Simulation summary

r²SCAN run on Y3PdAg2 (space group P4/mmm) finished: volume per atom = 23.0 Å3/atom
SCAN+rVV10 run on Ti4ReCo (space group Cmmm) (remark: doubtful: it includes the strain energy of another functional's geometry) finished: ΔHf = -0.32 eV per atom
r²SCAN run on Mn2Co2Al7 (space group C2/m), +2% biaxial strain in the (001) plane finished: volume per atom = 14.0 Å3/atom
PET-OMat-S (machine-learned potential) run on orthorhombic Y3Ge7 (space group Cmmm), +1.2% biaxial strain in the (001) plane finished: volume per atom = 21.2 Å3/atom
vdW-DF2 run on tetragonal Li2TlGaSe4 (space group I-42m), +1.5% shear strain between [001] and [110] finished: calculated electronic band gap = 0.70 eV
DFT-LDA run on cubic Rb3CrTe4 (space group I-43m), -1.5% biaxial strain in the (001) plane finished: calculated electronic band gap = 0.00 eV
RPA@r2SCAN run on tetragonal MgTaPdAu (space group P4mm) finished: ΔHf = -0.35 eV per atom
r²SCAN run on tetragonal Au8Ag (space group I4/mmm), +1% uniaxial strain along [110] (remark: doubtful: the k-mesh, or the interpolation on it, may be too coarse) finished: a-axis lattice constant = 10.53 angstrom, lattice parameter c = 2.883 angstrom, avg. NN distance rNN = 2.851 angstrom, smallest first-neighbour distance of gold = 2.848 angstrom, distance from gold to the furthest atom in its first coordination sphere = 2.904 angstrom, mean lateral strain ε_lat = -0.280 %